Calculated properties

At the DFT (LDA) level, the V_Si^{0} defect (next to 4 Si) in ordered Ge0.25Si0.75 [#10] (supercell size: 32 atoms, chemical potential limit: Si-rich) (remark: doubtful: it includes the strain energy of another functional's geometry) shows an E_f of 3.34 eV.
According to DFT-r2SCAN, the N_i^{0} defect in Hf2N2O [#139] (25-atom cell, chemical potentials of the pure elements) has an E_f of 2.81 eV.
According to PBE+D3, the V_Bi^{0} defect (site 2 of 3) in BiSbTe2 [#156] (36-atom cell, chemical potentials of the pure elements) (remark: doubtful: it includes the strain energy of another functional's geometry) has an E_f of 1.63 eV.
According to PET-MAD-S 1.6 (machine-learned potential), the V_Nb^{0} defect in Al10AgCuNb2Ta2 [#139] (32-atom cell, chemical potentials of the pure elements) has an E_f of 2.39 eV.
At the DFT (LDA) level, the Ga_In^{0} defect (next to 2 As and 2 P) in GaIn2PAs2 [#115] (24-atom cell, chemical potentials of the pure elements) (remark: doubtful: it includes the strain energy of another functional's geometry) shows an E_f of -0.16 eV.
At the DFT-r2SCAN level, the Sc_Th^{0} defect in Sc3ThAs4 [#221] (32-atom cell, chemical potentials of the pure elements) shows an E_f of -0.80 eV.
At the DFT (LDA) level, the V_P^{0} defect in ordered AlP0.5Sb0.5 [#115] (32-atom cell, chemical potentials of the pure elements) (remark: doubtful: it includes the strain energy of another functional's geometry) shows an E_f of 3.72 eV.
At the DFT-PBE level, the V_In^{0} defect (site 2 of 2) in AlGaIn2Sb4 [#156] (32-atom cell, chemical potentials of the pure elements) shows an E_f of 2.02 eV.
According to DFT-PBEsol, the Cl_i^{0} defect in CsICl2 [#166] (32-atom cell, chemical potentials of the pure elements) (remark: doubtful: it includes the strain energy of another functional's geometry) has an E_f of 1.18 eV.
At the PBEsol+D3 level, the V_Si^{0} defect in alpha-quartz SiO2 [#152] (supercell size: 27 atoms, chemical potential limit: Si-rich) (remark: doubtful: it includes the strain energy of another functional's geometry) shows an E_f of 16.14 eV.
According to SevenNet-0 (machine-learned potential), the V_O^{0} defect (next to 1 In, 1 Nb and 1 Sc) in Nb2InScO8 [#3] (24-atom cell, chemical potentials of the pure elements) has an E_f of 4.92 eV.
According to PET-OMAD-S+D3(BJ) (machine-learned potential), a neutral Se vacancy in zinc-blende CdSe [F-43m] (32-atom cell, Se-rich) has an E_f of 2.67 eV.
According to MACE-MPA-0 (machine-learned potential), a neutral P vacancy in GaAlPSb [R3m] (28-atom cell, from the pure elements) has an E_f of 2.23 eV.
At the DFT-PBEsol level, the V_Ta^{0} defect (site 1 of 2) in MoWTa2C4 [#38] (24-atom cell, chemical potentials of the pure elements) shows an E_f of 5.19 eV.
According to DFT-PBE, the S_Co^{0} defect in Co2ZnS4 [#227] (28-atom cell, chemical potentials of the pure elements) has an E_f of 3.24 eV.
According to rVV10, the V_Te^{0} defect (next to 3 Ge and 3 Sc) in Ge2Sc2Te5 [#164] (36-atom cell, chemical potentials of the pure elements) has an E_f of 2.28 eV.